Simulation summary

With vdW-DF-cx, we obtain for trigonal Ba3 Sn6 Th1 Tl2 (P-3m1, trigonal) a calculated band gap of 0.00 eV.
With G0W0@r²SCAN, with spin-orbit coupling where it matters, averaged at 300 K, over all directions, we obtain for HgZnTe2 (I-42d) (start: r²SCAN, carriers: electrons) a mean electron mass by G0W0 of 0.07 mₑ.
As measured, Al2Te3 (phase not stated) has a band gap of 2.5 eV. Calculations on Al2Te3 (Imm2) with hybrid DFT (HSE06) yield a calculated band gap of 1.69 eV.
Calculations on tetragonal Hg3 S4 Zn1 (I-42m, tetragonal) with DFT (r2SCAN) yield a bulk modulus of 63 GPa.